Computed values

[PBEsol] intermetallic RuIr4Co3 (space group P4/mmm), (110) facet, 3.7 Å film: density of states within about 0.2 eV of the Fermi level = 1.882 states/eV per atom, spin polarisation near the Fermi level = -16.64 %, largest spin moment on one atom = 1.271 μB
[PET-OMat-S (machine-learned potential)] Y4Sb3Bi (space group Pm-3m): shear modulus (Hill average) = 30.02 GPa, Young's modulus (Hill average) = 76.34 GPa, elastic constant C11 = 132.1 GPa, elastic constant C12 = 17.39 GPa, elastic constant C44 = 18.86 GPa, Poisson's ratio (Hill average) = 0.271
[PBEsol] intermetallic YScIrZn (space group F-43m), (110) facet, 9.5 Å film: density of states within about 0.2 eV of the Fermi level = 0.806 states/eV per atom
[optB88-vdW] molybdenum phosphide (MoP) (space group Pnma): density of states within about 0.4 eV of the Fermi level = 0.627 states/eV per atom
[LDA] LaPtSn (space group P31m), neutral Pt vacancy (next to 3 La and 6 Sn), 27-atom cell, from the pure elements (remark: doubtful: it includes the strain energy of another functional's geometry): formation energy = 2.44 eV
[HSE06] intermetallic Sc2RuCo (space group P4/mmm), (110) facet, 4.4 Å film: density of states within about 0.2 eV of the Fermi level = 0.436 states/eV per atom, spin polarisation near the Fermi level = -1.52 %
[MS2] intermetallic Ba2Mg3Ag (space group R-3m): density of states within about 0.4 eV of the Fermi level = 0.860 states/eV per atom
[r2SCAN] Mo2Se5TeV, niobium dopant on a molybdenum site (Nb(Mo)) (next to 4 Se and 2 Te) in a sheet, 1 in 6: net spin moment of the cell = 2.024 μB, largest spin moment on one atom = 0.977 μB
[EV93] cadmium zinc selenide (Cd5ZnSe6) (space group P31m), (10-10) facet, 19.1 Å film: theoretical band gap = 1.64 eV
[LDA] AgCNO (space group P21/m): theoretical widest gap near the Fermi level = 3.051 eV, theoretical gap between filled and empty levels = 3.051 eV
[LDA] Bi3SSc6Te2 (space group C2/m) (remark: doubtful: it includes the strain energy of another functional's geometry): formation energy = -1.15 eV per atom
[LDA] S7SeV2W2 (space group P1), antimony dopant on a vanadium site (Sb(V)) (site 1 of 2), 1 in 4: density of states within about 0.4 eV of the Fermi level = 0.391 states/eV per atom, net spin moment of the cell = 0.000 μB, largest spin moment on one atom = 0.000 μB
[HSE06] Rh2ZnIn5 (space group P42/m), neutral Zn-on-In antisite (2-fold site), 32-atom cell, from the pure elements (remark: doubtful: it includes the strain energy of another functional's geometry): formation energy = 0.05 eV
[r2SCAN] Cd4PbS3Se2 (space group C2/m), chlorine dopant on a selenium site (ClSe), 1 in 10: lattice constant a = 13.26 Å, lattice constant b = 3.981 Å, lattice constant c = 9.815 Å, mean distance from the doped site to its 6 nearest neighbours = 2.959 Å, change in volume per atom = 0.206 %
[r²SCAN+SOC] zirconium tantalum molybdenum carbide (Zr2TaMoC4) (space group R3m), (11-20) facet, 4.8 Å film: density of states within about 0.2 eV of the Fermi level = 0.344 states/eV per atom
[r2SCAN] CuAgAl2S3Te (space group P1): density = 4.289 g/cm³, mean distance to the nearest neighbour = 2.350 Å, lattice constant a = 5.613 Å, lattice constant b = 5.715 Å, lattice constant c = 6.623 Å, mean distance from Cu to its 4 nearest neighbours = 2.412 Å